Computed values

Compound & System & Theory & Remark & Mean Bader charge (added H bonded to 1 O) [e] & Mean H-O bond length (added H bonded to 1 O) [Å] \\
\hline
fluorinated monoclinic HfO$_2$(001) with 7.6 bridging F/nm², after adsorption of 7.6 HF/nm² & in-plane supercell area: 1.05 nm2 & r2SCAN+rVV10 & a rebuilt layer, which a real surface needn't reach; the starting surface has a lower form & 0.65 & 0.972 \\